First-principles data

We ran PBEsol on Sc₂MnAgC [P4/mmm] (remark: not the ground state; doubtful) and found that its softest optical mode frequency at q = 0 (negative if unstable) is 87.35 cm^-1.
When In₄Sb₃Se [Pmm2] is calculated with PET-OMat-S (machine-learned potential), the softest optical mode frequency at q = 0 (negative if unstable) is 11.27 cm^-1.
When Ba2BiTaO6 [C2/m] is calculated with PBEsol, the softest optical mode frequency at q = 0 (negative if unstable) is 63.05 cm^-1, the average high-frequency dielectric constant is 5.699 and the polarization-averaged long-wavelength refractive index is 2.387.
When SnIn₄Se₇ [P-3m1] is calculated with rev-vdW-DF2, the softest optical mode frequency at q = 0 (negative if unstable) is -52.68 cm^-1.
We ran PBEsol on Hf₄GaGeB₂ [P-6m2] and found that its softest optical mode frequency at q = 0 (negative if unstable) is 52.17 cm^-1.
We ran LDA on TiMnRhGe [F-43m] and found that its softest optical mode frequency at q = 0 (negative if unstable) is 221.8 cm^-1.
We ran PET-OMat-S (machine-learned potential) on NiPd₃Au₂Sn₈ [Pm] and found that its softest optical mode frequency at q = 0 (negative if unstable) is 38.80 cm^-1.
When ordered Ba₂AuSb₀.₅P₀.₅ [P2/m] is calculated with r2SCAN, the softest optical mode frequency at q = 0 (negative if unstable) is 16.19 cm^-1.
When ordered Hg₀.₂₅Cd₀.₇₅S₀.₇₅Te₀.₂₅ [R3m] is calculated with Stillinger-Weber (force field), the softest optical mode frequency at q = 0 (negative if unstable) is 41.15 cm^-1.
We ran PBEsol on RbAlPH [P6₃mc] and found that its softest optical mode frequency at q = 0 (negative if unstable) is 62.87 cm^-1, its average high-frequency dielectric constant is 5.553, its polarization-averaged long-wavelength refractive index is 2.357 and its ne − no is -0.367.
We ran SevenNet-0 (machine-learned potential) on LiAuCl₂ [R-3m] and found that its softest optical mode frequency at q = 0 (negative if unstable) is 72.06 cm^-1.
When Co₆CdHg₂Si₃ [Cmmm] is calculated with PET-OMat-S (machine-learned potential), the softest optical mode frequency at q = 0 (negative if unstable) is 77.52 cm^-1.
We ran PBEsol on BaZn₂Si [Pmmn] and found that its softest optical mode frequency at q = 0 (negative if unstable) is 70.72 cm^-1.
When Ta₂WSi₂C₅ [P3m1] is calculated with PET-OMat-S (machine-learned potential), the softest optical mode frequency at q = 0 (negative if unstable) is 22.34 cm^-1.
When body-centered tetragonal niobium(IV) oxide [I4₁/a] is calculated with PBEsol, the softest optical mode frequency at q = 0 (negative if unstable) is 66.45 cm^-1.
We ran r2SCAN on Pb₂CoPO₆ [Fm-3m] (remark: doubtful: the run may have ended in a false, metastable or unconverged electronic or spin state) and found that its softest optical mode frequency at q = 0 (negative if unstable) is -792.6 cm^-1.
We ran PBEsol on Al₄B₃Sb₇ [Imm2] and found that its softest optical mode frequency at q = 0 (negative if unstable) is 40.18 cm^-1.
We ran HSE06 on Ba₂RuZnO₆ [Fm-3m] (remark: not the ground state) and found that its softest optical mode frequency at q = 0 (negative if unstable) is -133.7 cm^-1.
We ran PET-OMat-S (machine-learned potential) on Y₂AgZn₄Ga₃ [P-4m2] and found that its softest optical mode frequency at q = 0 (negative if unstable) is 56.62 cm^-1.
When Hg₃S₂Te [P6₃mc] is calculated with PBEsol, the softest optical mode frequency at q = 0 (negative if unstable) is 10.83 cm^-1.
When Sc6TeO4 [C2/m] is calculated with MACE-MPA-0 (machine-learned potential), the softest optical mode frequency at q = 0 (negative if unstable) is -61.66 cm^-1.
When NiCrF₅ [C2/c] is calculated with MACE-MPA-0 (machine-learned potential), the softest optical mode frequency at q = 0 (negative if unstable) is 17.51 cm^-1.
We ran SevenNet-l3i5 (machine-learned potential) on Sn6CuTeSe [P-6] and found that its softest optical mode frequency at q = 0 (negative if unstable) is -70.24 cm^-1.
We ran EAM (force field) on CoNiAg6 [Cmmm] and found that its softest optical mode frequency at q = 0 (negative if unstable) is -64.31 cm^-1.
We ran MACE-MPA-0 (machine-learned potential) on SmLiO₂ [R-3m] and found that its softest optical mode frequency at q = 0 (negative if unstable) is 156.5 cm^-1.
When Zr₂MnIr₂RhAl₂ [P-4m2] is calculated with HSE06, the softest optical mode frequency at q = 0 (negative if unstable) is 119.5 cm^-1.
We ran HSE06 on PtCoGeSi [P4mm] (remark: doubtful: a missing or small moment may come from starting with too little spin, or none) and found that its softest optical mode frequency at q = 0 (negative if unstable) is 135.3 cm^-1.
When manganese(II) molybdate [P4/nbm] is calculated with PET-OMat-S (machine-learned potential) (remark: not the ground state), the softest optical mode frequency at q = 0 (negative if unstable) is -33.41 cm^-1.
When Zr₄SiCdC₂ [P-6m2] is calculated with PET-MAD-S 1.6 (machine-learned potential), the softest optical mode frequency at q = 0 (negative if unstable) is 61.18 cm^-1.
When TaW₂Co [Fm-3m] is calculated with PET-OMat-S (machine-learned potential) (remark: not the ground state), the softest optical mode frequency at q = 0 (negative if unstable) is 123.1 cm^-1.
When Ti₆CoZn [I4/mmm] is calculated with PET-OMat-S (machine-learned potential), the softest optical mode frequency at q = 0 (negative if unstable) is 116.7 cm^-1.
When In₂ScB₂N₅ [R3m] is calculated with PET-OMat-S (machine-learned potential), the softest optical mode frequency at q = 0 (negative if unstable) is -128.4 cm^-1.